First-principles data

* bare Si(001)-2×1, band of the Si-H stretch of SiH bonded to three Si (one mode per cell) at the reacting site after the step Si2H6(g) → Si2H5* + H* (at neighbouring atoms of two dimers in one row (bare Si and bare Ge)), 2.4 nm² per periodic cell: PBEsol (remark: the product may have lower forms) ⟨d⟩ of the stretching bonds 1.509 angstrom
* α-cristobalite SiO2(101) with 4.9 single silanols per nm², band of the O-H stretch of OH bonded to Si (3 modes per cell) at the reacting site before the step O-H* + SiMe3Cl → O-SiMe2Cl* + CH4, 1.6 nm² cell: rev-vdW-DF2 ⟨d⟩ of the stretching bonds 0.976 angstrom
* β-Si₃N₄(0001) (NH₂: 6.0 nm⁻², NH: 6.0 nm⁻²), band of the N-H stretch of weakly hydrogen-bonded NH bonded to Hf and Si (one mode per cell) at the reacting site after the step N-H* + Hf(NEtMe)4 → N-Hf(NEtMe)3* + HNEtMe, 1.5 nm² per periodic cell: r2SCAN+rVV10 (remark: the product may have lower forms) ⟨d⟩ of the stretching bonds 1.014 angstrom, k_∥ (Cartesian, interatomic, along the bond) 41.0 eV/Å², length of the H···N hydrogen bond 2.40 angstrom
* hydroxylated (1̄11)-oriented monoclinic HfO₂ surface with 2.3 × 10¹⁴ terminal and 2.3 × 10¹⁴ bridging OH per cm², band of the O-H stretch of OH bonded to Hf (one mode per cell) at the reacting site before the step O-H* + MoO2Cl2 → O-MoO2Cl* + HCl, 1.3 nm² per periodic cell: r2SCAN+rVV10 ⟨d⟩ of the stretching bonds 0.961 angstrom, k_∥ (Cartesian, interatomic, along the bond) 49.7 eV/Å²
* AlN(101̄0) surface with each top-layer Al capped by one NH₂ and each top-layer N by one H, band of the N-H stretch of weakly hydrogen-bonded NH bonded to three Al (one mode per cell) at the reacting site after the step N-H* + HfCl4 → N-HfCl3* + HCl, 0.9 nm² per periodic cell: rev-vdW-DF2 (remark: the product may have lower forms) ⟨d⟩ of the stretching bonds 1.037 angstrom
* H–Ge(111) (one Ge–H bond per surface Ge), band of the Ge-H stretch of GeH bonded to three Ge (9 modes per cell), 1.2 nm² per periodic cell: r2SCAN+rVV10 ⟨d⟩ of the stretching bonds 1.544 angstrom, k_∥ (Cartesian, interatomic, along the bond) 14.9 eV/Å²